Calculated properties

Q: What does r2SCAN, with independent particles give for IrW2B2 [Immm, No. 71]?
A: The film extinction coefficient at 193 nm is 2.26, the thin-film refractive index (n) at λ = 193 nm is 2.11 and the thickness needed to block 193 nm light to OD 3 is 46 nm.

Task: estimate the r2SCAN with the gap of HSE06, with independent particles result for BaMg(TeO3)2 [Pa-3].
Answer: film extinction coefficient at 193 nm 0.91 and thin-film refractive index (n) at λ = 193 nm 1.69

Q: What does r2SCAN, with independent particles give for Bi2AuHf5 [Cmcm, No. 63]?
A: The film extinction coefficient at 193 nm is 2.49, the thin-film refractive index (n) at λ = 193 nm is 1.85 and the thickness needed to block 193 nm light to OD 3 is 43 nm.

Task: estimate the r2SCAN with the gap of HSE06, with independent particles result for WSn3O6 [C2/c, No. 15].
Answer: film extinction coefficient at 193 nm 1.29 and thin-film refractive index (n) at λ = 193 nm 2.14

Task: estimate the r2SCAN with the gap of HSE06, with independent particles result for PdMg2H4 [C2/c, No. 15].
Answer: film extinction coefficient at 193 nm 1.55 and thin-film refractive index (n) at λ = 193 nm 1.54

Q: What does r2SCAN, with independent particles give for ReB3 (rhenium triboride) [P-6m2, No. 187]?
A: The film extinction coefficient at 193 nm is 2.15 and the thin-film refractive index (n) at λ = 193 nm is 2.56.

Q: What does r2SCAN with the gap of HSE06, with independent particles give for CdBiO2Br [Pnma, No. 62]?
A: The film extinction coefficient at 193 nm is 1.47 and the thin-film refractive index (n) at λ = 193 nm is 2.47.

Task: estimate the r2SCAN, with independent particles result for LaC2 [Immm].
Answer: film extinction coefficient at 193 nm 1.52 and thin-film refractive index (n) at λ = 193 nm 2.01

Task: estimate the r2SCAN with the gap of HSE06, with independent particles result for NdN (neodymium nitride) [R3m, No. 160].
Answer: film extinction coefficient at 193 nm 1.09 and thin-film refractive index (n) at λ = 193 nm 2.66

Task: estimate the r2SCAN with the gap of HSE06, with independent particles result for Zn2Mg4Sr3N6 [C2/m, No. 12].
Answer: film extinction coefficient at 193 nm 1.12 and thin-film refractive index (n) at λ = 193 nm 2.21

Task: estimate the r2SCAN, with independent particles result for LaSbO [P21/m, No. 11].
Answer: film extinction coefficient at 193 nm 1.52, thin-film refractive index (n) at λ = 193 nm 1.54 and thickness needed to block 193 nm light to OD 3 71 nm

Q: What does r2SCAN+U with the gap of HSE06, with independent particles give for Cu2TiO4 [I41/a]?
A: The film extinction coefficient at 193 nm is 1.66 and the thin-film refractive index (n) at λ = 193 nm is 2.42.

Q: What does r2SCAN with the gap of HSE06, with independent particles give for Nb6Ba3Si4O26 [P31m, No. 157]?
A: The film extinction coefficient at 193 nm is 1.27 and the thin-film refractive index (n) at λ = 193 nm is 2.14.

Q: What does r2SCAN, with independent particles give for PrIr2Si2 [P4/nmm]?
A: The film extinction coefficient at 193 nm is 1.84, the thin-film refractive index (n) at λ = 193 nm is 2.07 and the thickness needed to block 193 nm light to OD 3 is 57 nm.

Task: estimate the r2SCAN, with independent particles result for rock salt lanthanum monoxide [Fm-3m, No. 225].
Answer: film extinction coefficient at 193 nm 0.45, thin-film refractive index (n) at λ = 193 nm 2.38 and thickness needed to block 193 nm light to OD 3 232 nm

Task: estimate the r2SCAN with the gap of HSE06, with independent particles result for cubic titanium pyrophosphate [Pa-3, No. 205].
Answer: film extinction coefficient at 193 nm 0.52 and thin-film refractive index (n) at λ = 193 nm 1.43

Q: What does r2SCAN, with independent particles give for L12 CuNi3?
A: The film extinction coefficient at 193 nm is 1.91, the thin-film refractive index (n) at λ = 193 nm is 1.18 and the thickness needed to block 193 nm light to OD 3 is 58 nm.

Task: estimate the r2SCAN with the gap of HSE06, with independent particles result for Y2Pd2O7 [Fd-3m].
Answer: film extinction coefficient at 193 nm 1.56 and thin-film refractive index (n) at λ = 193 nm 1.30

Q: What does r2SCAN, with independent particles give for Sc3NiMgN4 [Cmcm, No. 63]?
A: The film extinction coefficient at 193 nm is 1.33 and the thin-film refractive index (n) at λ = 193 nm is 2.18.

Task: estimate the r2SCAN with the gap of HSE06, with independent particles result for Bi2CaO4 [R-3m, No. 166].
Answer: film extinction coefficient at 193 nm 1.09 and thin-film refractive index (n) at λ = 193 nm 2.23

Q: What does r2SCAN+D4, with independent particles give for Zr4N3Cl2 [P-3m1]?
A: The film extinction coefficient at 193 nm is 0.98 and the thin-film refractive index (n) at λ = 193 nm is 2.45.

Task: estimate the r2SCAN with the gap of HSE06, with independent particles result for LuTiTaO6 [Pna21].
Answer: film extinction coefficient at 193 nm 0.93 and thin-film refractive index (n) at λ = 193 nm 2.45

Task: estimate the r2SCAN, with independent particles result for NiIrO3 [R-3].
Answer: film extinction coefficient at 193 nm 0.93 and thin-film refractive index (n) at λ = 193 nm 1.95

Q: What does r2SCAN+U with the gap of HSE06, with independent particles give for V2Ti2CrO8 [P1, No. 1]?
A: The film extinction coefficient at 193 nm is 1.12 and the thin-film refractive index (n) at λ = 193 nm is 2.26.